First-principles data

## CuAlMo₂S₈ (space group No. 3)
GGA-PBEsol results
DOS near E_F (about ±0.4 eV): 0.525 states/eV per atom

## Hf3Nb2Al3 (space group P63/mcm)
GGA-PBE results
DOS near E_F (about ±0.4 eV): 0.711 states/eV per atom

## TiV₂NbO₈ (space group No. 47), under uniaxial strain of -1.6% in the [100] direction
LDA results
DOS near E_F (about ±0.4 eV): 0.508 states/eV per atom
DOS spin polarization near E_F: 64.74 %
largest single-site spin moment (m_max): 1.141 μB

## HfVO₄ (space group No. 113), spin polarization neglected
TPSS results
remark: doubtful
DOS near E_F (about ±0.4 eV): 0.569 states/eV per atom

## AlV2O4 (space group Fd-3m)
r²SCAN results
DOS near E_F (about ±0.4 eV): 0.433 states/eV per atom
DOS spin polarization near E_F: 99.48 %
largest single-site spin moment (m_max): 2.247 μB

## Ti₂HfO₅ (space group No. 8), under biaxial strain of -1.2% in the (001) plane
GGA-PBEsol results
DOS near E_F (about ±0.4 eV): 0.322 states/eV per atom
E(ε) − E(0): 3.875 meV atom⁻¹
average in-plane normal stress (+ tensile, − compressive): -4.588 GPa

## RbNb₂O₆ (space group No. 227)
LDA results
DOS near E_F (about ±0.4 eV): 0.545 states/eV per atom

## FePt2Ni9 (space group P4/mmm)
GGA-PBE results
DOS near E_F (about ±0.4 eV): 1.276 states/eV per atom
DOS spin polarization near E_F: -54.77 %
largest single-site spin moment (m_max): 2.906 μB

## β-copper(II) selenide
GGA-PBEsol results
DOS near E_F (about ±0.4 eV): 0.354 states/eV per atom

## corundum-type vanadium sesquioxide, magnetic ordering: ferromagnetic
WC results
DOS near E_F (about ±0.4 eV): 0.546 states/eV per atom
DOS spin polarization near E_F: 37.58 %
largest single-site spin moment (m_max): 0.932 μB
observed: V2O3 (R-3c): ordered moment = 1.2 μB (for V)

## IrCo (space group No. 166)
LDA results
DOS near E_F (about ±0.4 eV): 1.361 states/eV per atom
largest single-site spin moment (m_max): 1.451 μB

## Co9Al2Ge (space group P-3m1)
GGA-PBE results
DOS near E_F (about ±0.4 eV): 1.453 states/eV per atom
DOS spin polarization near E_F: -65.62 %
largest single-site spin moment (m_max): 1.250 μB

## Mg₄VN₄ (space group No. 215), AFM stacking of FM (110) layers
GGA-PBEsol results
remark: doubtful
DOS near E_F (about ±0.4 eV): 0.349 states/eV per atom

## Fe₁₄CoNi (space group No. 65), under biaxial strain of +2% in the (001) plane
GGA-PBEsol results
DOS near E_F (about ±0.4 eV): 0.903 states/eV per atom
DOS spin polarization near E_F: -1.12 %
largest single-site spin moment (m_max): 2.473 μB
average in-plane normal stress (+ tensile, − compressive): 6.534 GPa

## ordered W₀.₅Mo₁.₅N (space group No. 12), under biaxial strain of +2% in the (010) plane
LDA results
DOS near E_F (about ±0.4 eV): 0.576 states/eV per atom
E(ε) − E(0): 17.08 meV atom⁻¹
average in-plane normal stress (+ tensile, − compressive): 11.45 GPa

## MnFePtNi₉ (space group No. 99), under biaxial strain of -2.4% in the (110) plane
GGA-PBE results
DOS near E_F (about ±0.4 eV): 1.104 states/eV per atom
DOS spin polarization near E_F: -32.51 %
largest single-site spin moment (m_max): 3.133 μB

## Pt₄Bi₇Sb (space group No. 146)
GGA-PBEsol results
DOS near E_F (about ±0.4 eV): 0.346 states/eV per atom

## Sc2Nb2AuAg (space group P-1), P-1 order
optB86b-vdW results
DOS near E_F (about ±0.4 eV): 0.798 states/eV per atom

## Tl₂Pb₂CuO₆ (space group No. 139), fixed Tl₂Ba₂CuO₆ cell
r²SCAN results
DOS near E_F (about ±0.4 eV): 0.073 states/eV per atom

## MoReSn₂S₈ (space group No. 156), under biaxial strain of -3% in the (0001) plane
PBE+D3(BJ) results
DOS near E_F (about ±0.4 eV): 0.288 states/eV per atom
E(ε) − E(0): 28.00 meV atom⁻¹
average in-plane normal stress (+ tensile, − compressive): -7.914 GPa

## Ta₄Ru₂C₃N₃ (space group No. 189), (101̄0) plane strained biaxially by +3%, remaining dimensions unchanged
GGA-PBEsol results
remark: doubtful
DOS near E_F (about ±0.4 eV): 0.569 states/eV per atom

## Ca3FeN3 (space group P63/m), +0.5% biaxial strain in the (0001) plane
r²SCAN results
DOS near E_F (about ±0.4 eV): 0.221 states/eV per atom
largest single-site spin moment (m_max): 2.064 μB

## Nb₃WO₈ (space group No. 12), under uniaxial strain of +1.5% in the [010] direction
GGA-PBE results
remark: doubtful: the average over energy may be far from the value at the Fermi level itself, and can even change the other way
DOS near E_F (about ±0.4 eV): 0.471 states/eV per atom

## ordered Zr₀.₂₅Ti₀.₇₅Re₂ (space group No. 156), under +6.75% shear between [112̄0] and [11̄00]
r²SCAN results
DOS near E_F (about ±0.4 eV): 0.917 states/eV per atom
E(ε) − E(0): 14.75 meV atom⁻¹
tangential stress: 4.355 GPa